| compound | system | theory | remark | energetically favored charge state with the Fermi level at the top of the valence band of amorphous HfO2 [e] | q(E_F = E_CBM), a-HfO2 [e] |
|---|---|---|---|---|---|
| oxygen interstitial close to the amorphous HfO2/amorphous SiO2 interface | 4.0 Å deep in the amorphous SiO2 measured from interface #1, number of bonds: 2 to O for charge +2 e, 3 to Hf for charge -2 e | HSE06 | one site in one model; shallow levels aren't counted; the defect moves or rebonds away from this site; its depth differs with its charge | 2 | -2 |